Relaxed structures from a DFT study of Al(CH2CHCH2)(C2H5)2 adsorbed on Al-terminated Ni2Al3(10-11)

They can include metastable forms and reference structures, such as a clean host or a free molecule. Learned potentials proposed many of the starting structures, and made any amorphous part.

A slab (Al61C7H15Ni30), relaxed in rev-vdW-DF2 with the first 50 atoms held:
113
Lattice="11.7163 0 0 -5.5533 10.3166 0 0 0 27.5" pbc="T T F"
Al 5.361 1.13 6
Al 1.908 3.193 6
Al -1.546 5.256 6
Al 6.716 7.32 6
Al 3.262 9.383 6
Al 2.685 0.572 6.108
Al 8.154 1.882 6.054
Al -0.769 2.635 6.108
Al 4.7 3.946 6.054
Al 7.493 4.698 6.108
Al 1.246 6.009 6.054
Al 4.039 6.762 6.108
Al -2.208 8.072 6.054
Al 0.585 8.825 6.108
Al 6.055 10.136 6.054
Ni 9.837 0.777 7.418
Ni 6.383 2.841 7.418
Ni 2.929 4.904 7.418
Ni -0.524 6.967 7.418
Ni -3.978 9.031 7.418
Ni 7.162 0.221 7.528
Ni 3.708 2.284 7.528
Ni 0.254 4.348 7.528
Ni -3.2 6.411 7.528
Ni 5.063 8.474 7.528
Al 2.598 0.427 8.839
Al -0.856 2.49 8.839
Al 7.407 4.553 8.839
Al 3.953 6.617 8.839
Al 0.499 8.68 8.839
Al 5.391 1.179 8.892
Al 8.184 1.932 8.946
Al 1.937 3.243 8.892
Al 4.73 3.995 8.946
Al -1.517 5.306 8.892
Al 1.276 6.059 8.946
Al 6.746 7.369 8.892
Al -2.178 8.122 8.946
Al 3.292 9.433 8.892
Al 6.085 10.185 8.946
Ni 7.074 0.074 10.257
Ni 3.62 2.138 10.257
Ni 0.166 4.201 10.257
Ni -3.287 6.264 10.257
Ni 4.975 8.328 10.257
Ni 0.945 1.582 10.366
Ni 9.207 3.645 10.366
Ni 5.753 5.708 10.366
Ni 2.299 7.771 10.366
Ni -1.155 9.835 10.366
Al 8.114 1.802 11.639
Al -2.258 7.99 11.642
Al 6.006 10.053 11.634
Al 5.458 1.24 11.692
Al -0.833 2.525 11.721
Al 1.96 3.305 11.744
Al 4.628 3.855 11.708
Al 7.423 4.579 11.713
Al 1.194 5.915 11.674
Al 3.953 6.617 11.696
Al 0.5 8.702 11.711
Al 2.639 0.482 11.758
Al -1.492 5.357 11.758
Al 6.766 7.407 11.77
Al 3.312 9.466 11.775
Ni 0.857 1.399 13.169
Ni 9.117 3.457 13.189
Ni 5.656 5.53 13.208
Ni 2.182 7.613 13.177
Ni -1.292 9.649 13.21
Ni 9.858 0.856 13.257
Ni 6.42 2.964 13.261
Ni 2.977 4.988 13.272
Ni -0.439 7.03 13.296
Ni -3.93 9.111 13.26
Al 5.269 1.188 14.311
Al 7.941 1.612 14.404
Al 1.952 3.161 14.449
Al -1.508 5.207 14.441
Al 4.08 6.842 14.425
Al -2.356 7.782 14.408
Al 0.613 8.952 14.444
Al 5.884 9.874 14.394
Al -0.728 2.635 14.463
Al 7.558 4.753 14.479
Al 6.722 7.3 14.464
Al 3.229 9.376 14.489
Al 2.645 0.532 14.631
Al 1.189 5.842 14.569
Al 4.616 3.835 14.683
H 1.911 6.655 16.395
C 2.529 1.306 16.522
Al 0.597 4.001 16.534
C 2.517 2.851 16.635
C 3.907 3.527 16.573
H 1.573 0.908 16.91
H 3.852 4.529 17.039
C 1.253 5.95 16.958
H -0.629 7.077 17.004
H 3.332 0.894 17.165
H 10.156 1.71 17.227
H 4.626 2.94 17.177
H 2.111 3.072 17.656
H 1.996 5.549 17.679
C 0.185 6.778 17.686
H -1.439 4.135 18.034
C -1.018 2.01 18.141
C -0.555 3.472 18.073
H 0.61 7.701 18.114
H -0.171 1.315 18.25
H -0.274 6.21 18.507
H 10.018 1.829 18.99
H -0.021 3.741 19.005

A slab (Al61C7H15Ni30), relaxed in rev-vdW-DF2 with the first 50 atoms held:
113
Lattice="11.7163 0 0 -5.5533 10.3166 0 0 0 27.5" pbc="T T F"
Al 5.361 1.13 6
Al 1.908 3.193 6
Al -1.546 5.256 6
Al 6.716 7.32 6
Al 3.262 9.383 6
Al 2.685 0.572 6.108
Al 8.154 1.882 6.054
Al -0.769 2.635 6.108
Al 4.7 3.946 6.054
Al 7.493 4.698 6.108
Al 1.246 6.009 6.054
Al 4.039 6.762 6.108
Al -2.208 8.072 6.054
Al 0.585 8.825 6.108
Al 6.055 10.136 6.054
Ni 9.837 0.777 7.418
Ni 6.383 2.841 7.418
Ni 2.929 4.904 7.418
Ni -0.524 6.967 7.418
Ni -3.978 9.031 7.418
Ni 7.162 0.221 7.528
Ni 3.708 2.284 7.528
Ni 0.254 4.348 7.528
Ni -3.2 6.411 7.528
Ni 5.063 8.474 7.528
Al 2.598 0.427 8.839
Al -0.856 2.49 8.839
Al 7.407 4.553 8.839
Al 3.953 6.617 8.839
Al 0.499 8.68 8.839
Al 5.391 1.179 8.892
Al 8.184 1.932 8.946
Al 1.937 3.243 8.892
Al 4.73 3.995 8.946
Al -1.517 5.306 8.892
Al 1.276 6.059 8.946
Al 6.746 7.369 8.892
Al -2.178 8.122 8.946
Al 3.292 9.433 8.892
Al 6.085 10.185 8.946
Ni 7.074 0.074 10.257
Ni 3.62 2.138 10.257
Ni 0.166 4.201 10.257
Ni -3.287 6.264 10.257
Ni 4.975 8.328 10.257
Ni 0.945 1.582 10.366
Ni 9.207 3.645 10.366
Ni 5.753 5.708 10.366
Ni 2.299 7.771 10.366
Ni -1.155 9.835 10.366
Al 4.677 3.869 11.637
Al 6 10.077 11.636
Al 2.595 0.455 11.715
Al 5.412 1.231 11.736
Al 8.096 1.785 11.665
Al -1.473 5.377 11.684
Al 1.215 5.922 11.651
Al 3.98 6.629 11.718
Al -2.27 8.002 11.653
Al 0.531 8.733 11.729
Al 3.328 9.474 11.738
Al -0.814 2.549 11.774
Al 1.988 3.276 11.77
Al 7.436 4.618 11.78
Al 6.751 7.43 11.77
Ni 9.099 3.469 13.138
Ni 9.867 0.855 13.217
Ni 6.442 2.893 13.23
Ni -0.47 7.063 13.211
Ni 2.191 7.591 13.208
Ni -1.261 9.66 13.206
Ni 0.79 1.396 13.278
Ni 2.979 5 13.267
Ni 5.663 5.482 13.284
Ni -3.917 9.119 13.27
Al -1.571 5.254 14.314
Al 2.75 0.71 14.438
Al 5.441 1.08 14.411
Al 4.485 3.583 14.367
Al 1.072 5.768 14.444
Al 4.128 6.886 14.444
Al 3.187 9.424 14.408
Al 5.836 9.771 14.368
Al 1.788 3.226 14.46
Al 6.812 7.221 14.457
Al -2.33 7.826 14.453
Al 0.58 8.815 14.521
Al 8.109 1.778 14.59
Al -0.892 2.587 14.702
Al 7.493 4.545 14.733
C 10.007 2.453 16.57
C 7.729 3.735 16.601
Al 7.252 0.392 16.701
C 8.46 2.368 16.651
H 10.451 1.554 17.028
H 6.714 3.623 17.023
H 4.993 1.786 17.109
H -1.378 9.688 17.082
H -1.371 3.316 17.175
H 8.265 4.45 17.253
H 4.794 9.471 17.3
H 2.489 8.366 17.431
C 5.559 0.986 17.618
H 8.236 1.931 17.658
C 2.671 9.373 17.85
C -0.936 10.149 17.984
C 4.156 9.523 18.199
H 5.954 1.455 18.543
H -0.414 9.345 18.526
H 3.778 0.162 18.619
H 9.919 0.167 18.694
H 2.076 9.408 18.785
H 4.5 8.725 18.877

A slab (Al61C7H15Ni30), relaxed in rev-vdW-DF2 with the first 50 atoms held:
113
Lattice="11.7163 0 0 -5.5533 10.3166 0 0 0 27.5" pbc="T T F"
Al 5.361 1.13 6
Al 1.908 3.193 6
Al -1.546 5.256 6
Al 6.716 7.32 6
Al 3.262 9.383 6
Al 2.685 0.572 6.108
Al 8.154 1.882 6.054
Al -0.769 2.635 6.108
Al 4.7 3.946 6.054
Al 7.493 4.698 6.108
Al 1.246 6.009 6.054
Al 4.039 6.762 6.108
Al -2.208 8.072 6.054
Al 0.585 8.825 6.108
Al 6.055 10.136 6.054
Ni 9.837 0.777 7.418
Ni 6.383 2.841 7.418
Ni 2.929 4.904 7.418
Ni -0.524 6.967 7.418
Ni -3.978 9.031 7.418
Ni 7.162 0.221 7.528
Ni 3.708 2.284 7.528
Ni 0.254 4.348 7.528
Ni -3.2 6.411 7.528
Ni 5.063 8.474 7.528
Al 2.598 0.427 8.839
Al -0.856 2.49 8.839
Al 7.407 4.553 8.839
Al 3.953 6.617 8.839
Al 0.499 8.68 8.839
Al 5.391 1.179 8.892
Al 8.184 1.932 8.946
Al 1.937 3.243 8.892
Al 4.73 3.995 8.946
Al -1.517 5.306 8.892
Al 1.276 6.059 8.946
Al 6.746 7.369 8.892
Al -2.178 8.122 8.946
Al 3.292 9.433 8.892
Al 6.085 10.185 8.946
Ni 7.074 0.074 10.257
Ni 3.62 2.138 10.257
Ni 0.166 4.201 10.257
Ni -3.287 6.264 10.257
Ni 4.975 8.328 10.257
Ni 0.945 1.582 10.366
Ni 9.207 3.645 10.366
Ni 5.753 5.708 10.366
Ni 2.299 7.771 10.366
Ni -1.155 9.835 10.366
Al 8.091 1.803 11.648
Al 6.018 10.045 11.626
Al 2.599 0.433 11.68
Al -0.847 2.514 11.683
Al 4.645 3.856 11.677
Al 7.417 4.58 11.731
Al -1.473 5.348 11.745
Al 1.196 5.938 11.652
Al 3.955 6.63 11.712
Al -2.271 7.96 11.709
Al 5.408 1.225 11.774
Al 1.963 3.294 11.763
Al 6.755 7.41 11.767
Al 0.54 8.719 11.751
Al 3.336 9.475 11.756
Ni -1.234 9.683 13.114
Ni 9.925 0.882 13.23
Ni 0.82 1.409 13.15
Ni 9.105 3.471 13.172
Ni 5.645 5.524 13.207
Ni 2.195 7.595 13.237
Ni 6.389 2.91 13.307
Ni 2.991 4.994 13.307
Ni -0.511 7.083 13.254
Ni -3.906 9.079 13.267
Al 2.69 0.616 14.364
Al 8.018 1.627 14.404
Al -0.718 2.769 14.425
Al 1.896 3.173 14.446
Al -1.667 5.355 14.407
Al 1.031 5.739 14.402
Al 4.143 6.906 14.445
Al 3.217 9.428 14.443
Al 5.884 9.796 14.369
Al 5.361 1.055 14.534
Al 7.509 4.667 14.507
Al 6.868 7.231 14.456
Al 4.576 3.749 14.572
Al 0.579 8.787 14.619
Al -2.209 8.118 14.78
H 5.502 4.318 16.369
Al 3.743 1.953 16.515
C -0.111 9.266 16.509
C -1.463 8.535 16.639
C 5.375 0.473 16.743
H 0.659 0.931 16.875
H 6.39 0.893 16.864
C 4.751 3.745 16.966
H 3.05 5.124 17.123
H -1.298 7.545 17.099
H 0.624 8.854 17.229
H -2.169 9.07 17.298
H 5.45 3.216 17.649
H 4.904 0.637 17.746
C 3.893 4.76 17.735
H -3.935 10.017 17.718
C 1.243 0.733 17.792
C 2.368 1.761 17.958
H 4.483 5.641 18.036
H 1.916 2.765 18.055
H 0.531 0.759 18.634
H 3.466 4.318 18.644
H 2.906 1.584 18.91

A slab (Al61C7H15Ni30), relaxed in rev-vdW-DF2 with the first 50 atoms held:
113
Lattice="11.7163 0 0 -5.5533 10.3166 0 0 0 27.5" pbc="T T F"
Al 5.361 1.13 6
Al 1.908 3.193 6
Al -1.546 5.256 6
Al 6.716 7.32 6
Al 3.262 9.383 6
Al 2.685 0.572 6.108
Al 8.154 1.882 6.054
Al -0.769 2.635 6.108
Al 4.7 3.946 6.054
Al 7.493 4.698 6.108
Al 1.246 6.009 6.054
Al 4.039 6.762 6.108
Al -2.208 8.072 6.054
Al 0.585 8.825 6.108
Al 6.055 10.136 6.054
Ni 9.837 0.777 7.418
Ni 6.383 2.841 7.418
Ni 2.929 4.904 7.418
Ni -0.524 6.967 7.418
Ni -3.978 9.031 7.418
Ni 7.162 0.221 7.528
Ni 3.708 2.284 7.528
Ni 0.254 4.348 7.528
Ni -3.2 6.411 7.528
Ni 5.063 8.474 7.528
Al 2.598 0.427 8.839
Al -0.856 2.49 8.839
Al 7.407 4.553 8.839
Al 3.953 6.617 8.839
Al 0.499 8.68 8.839
Al 5.391 1.179 8.892
Al 8.184 1.932 8.946
Al 1.937 3.243 8.892
Al 4.73 3.995 8.946
Al -1.517 5.306 8.892
Al 1.276 6.059 8.946
Al 6.746 7.369 8.892
Al -2.178 8.122 8.946
Al 3.292 9.433 8.892
Al 6.085 10.185 8.946
Ni 7.074 0.074 10.257
Ni 3.62 2.138 10.257
Ni 0.166 4.201 10.257
Ni -3.287 6.264 10.257
Ni 4.975 8.328 10.257
Ni 0.945 1.582 10.366
Ni 9.207 3.645 10.366
Ni 5.753 5.708 10.366
Ni 2.299 7.771 10.366
Ni -1.155 9.835 10.366
Al 1.193 5.938 11.639
Al -2.258 7.991 11.636
Al 6.006 10.05 11.644
Al 5.437 1.228 11.742
Al 8.096 1.795 11.673
Al -0.838 2.499 11.708
Al 1.958 3.333 11.688
Al 4.655 3.841 11.705
Al 7.412 4.559 11.706
Al 3.966 6.642 11.708
Al 0.52 8.72 11.727
Al 2.628 0.488 11.76
Al -1.497 5.341 11.775
Al 6.768 7.406 11.771
Al 3.326 9.48 11.751
Ni 0.848 1.368 13.207
Ni 9.124 3.464 13.184
Ni 5.647 5.538 13.203
Ni 2.175 7.603 13.191
Ni -1.275 9.673 13.168
Ni 9.85 0.883 13.287
Ni 6.43 2.925 13.276
Ni 3.019 4.997 13.256
Ni -0.462 7.025 13.264
Ni -3.934 9.11 13.263
Al 2.01 3.132 14.302
Al 5.294 1.167 14.443
Al -0.659 2.725 14.436
Al 7.542 4.757 14.447
Al 1.109 5.686 14.405
Al -2.354 7.803 14.398
Al 3.2 9.398 14.427
Al 5.863 9.868 14.414
Al -1.542 5.226 14.489
Al 4.065 6.85 14.465
Al 6.703 7.309 14.466
Al 0.564 8.869 14.475
Al 2.662 0.508 14.642
Al 8.022 1.749 14.566
Al 4.638 3.832 14.673
H 9.061 2.109 16.339
Al 6.644 0.369 16.541
C 3.409 0.748 16.533
C 4.745 1.526 16.64
C 4.615 3.064 16.56
H -1.992 10.03 16.897
C 8.249 1.657 16.959
H 3.691 3.377 17.085
H 5.453 3.532 17.099
H 2.658 1.215 17.2
H 1.91 7.629 17.287
H 8.816 0.829 17.432
H 7.524 3.646 17.504
H 5.138 1.31 17.666
C 7.87 2.724 17.997
H 3.086 8.713 18.038
C 2.055 8.328 18.128
C 1.012 9.453 18.107
H -0.004 9.025 18.167
H 8.735 2.996 18.623
H 7.066 2.393 18.674
H 1.125 10.083 19.011
H 2.013 7.735 19.057

A slab (Al61C7H15Ni30), relaxed in rev-vdW-DF2 with the first 50 atoms held:
113
Lattice="11.7163 0 0 -5.5533 10.3166 0 0 0 27.5" pbc="T T F"
Al 5.361 1.13 6
Al 1.908 3.193 6
Al -1.546 5.256 6
Al 6.716 7.32 6
Al 3.262 9.383 6
Al 2.685 0.572 6.108
Al 8.154 1.882 6.054
Al -0.769 2.635 6.108
Al 4.7 3.946 6.054
Al 7.493 4.698 6.108
Al 1.246 6.009 6.054
Al 4.039 6.762 6.108
Al -2.208 8.072 6.054
Al 0.585 8.825 6.108
Al 6.055 10.136 6.054
Ni 9.837 0.777 7.418
Ni 6.383 2.841 7.418
Ni 2.929 4.904 7.418
Ni -0.524 6.967 7.418
Ni -3.978 9.031 7.418
Ni 7.162 0.221 7.528
Ni 3.708 2.284 7.528
Ni 0.254 4.348 7.528
Ni -3.2 6.411 7.528
Ni 5.063 8.474 7.528
Al 2.598 0.427 8.839
Al -0.856 2.49 8.839
Al 7.407 4.553 8.839
Al 3.953 6.617 8.839
Al 0.499 8.68 8.839
Al 5.391 1.179 8.892
Al 8.184 1.932 8.946
Al 1.937 3.243 8.892
Al 4.73 3.995 8.946
Al -1.517 5.306 8.892
Al 1.276 6.059 8.946
Al 6.746 7.369 8.892
Al -2.178 8.122 8.946
Al 3.292 9.433 8.892
Al 6.085 10.185 8.946
Ni 7.074 0.074 10.257
Ni 3.62 2.138 10.257
Ni 0.166 4.201 10.257
Ni -3.287 6.264 10.257
Ni 4.975 8.328 10.257
Ni 0.945 1.582 10.366
Ni 9.207 3.645 10.366
Ni 5.753 5.708 10.366
Ni 2.299 7.771 10.366
Ni -1.155 9.835 10.366
Al 8.127 1.799 11.635
Al 1.192 5.941 11.645
Al -2.27 8.005 11.631
Al 6.002 10.049 11.609
Al 5.451 1.222 11.731
Al 1.977 3.323 11.719
Al 4.659 3.859 11.666
Al 7.439 4.574 11.715
Al -1.508 5.37 11.744
Al 3.957 6.625 11.716
Al 0.504 8.721 11.711
Al 2.64 0.485 11.769
Al -0.824 2.55 11.768
Al 6.762 7.401 11.765
Al 3.312 9.461 11.774
Ni 0.829 1.377 13.135
Ni 9.863 0.844 13.245
Ni 6.445 2.935 13.232
Ni 5.66 5.514 13.204
Ni -0.476 7.071 13.22
Ni 2.167 7.596 13.199
Ni -3.939 9.081 13.232
Ni 9.128 3.416 13.26
Ni -1.317 9.65 13.25
Ni 2.998 4.992 13.366
Al 5.857 9.809 14.344
Al 5.222 1.175 14.38
Al 7.927 1.57 14.397
Al 1.909 3.075 14.384
Al -1.487 5.186 14.413
Al 1.049 5.737 14.398
Al 4.102 6.883 14.437
Al -2.376 7.74 14.395
Al 4.612 3.712 14.5
Al 7.575 4.75 14.464
Al 6.729 7.277 14.466
Al 0.595 8.931 14.459
Al 3.215 9.373 14.482
Al 2.542 0.461 14.68
Al -0.756 2.487 14.666
Al 2.708 4.448 16.381
C 2.236 1.185 16.562
C 0.024 2.565 16.551
C 1.574 2.589 16.612
H 5.408 3.662 16.554
H 0.92 6.366 16.899
H 3.227 1.227 17.047
H -0.377 3.485 17.01
C 4.567 4.087 17.146
H 1.624 0.481 17.161
H -0.346 1.718 17.164
H 5.306 6.153 17.242
C 1.796 5.915 17.405
H 2.529 6.739 17.48
H 1.828 3 17.626
H 4.344 3.248 17.837
C 5.117 5.3 17.916
H 6.071 5.065 18.416
H 4.413 5.646 18.687
H 0.571 4.691 18.761
C 1.364 5.453 18.809
H 2.202 5.014 19.374
H 0.973 6.29 19.41
